bare Cu(100), ordered monolayer of the thiol C8H18S (R-SH → RS* + ½ H2, R = octyl), 4.51 molecules per nm², 2 per cell | rev-vdW-DF2 (remark: not checked against measurements) | work function of the uncoated surface 4.81 eV
bare Mo(110), ordered monolayer of the carboxylic acid C11H5F17O2 (R-COOH → RCOO* + ½ H2, R = 1H,1H,2H,2H-perfluorodecyl), 2.86 molecules per nm², 1 per cell | optB88-vdW on rev-vdW-DF2 geometries (remark: not checked against measurements; noisy by about 0.05 eV) | work function of the uncoated surface 4.84 eV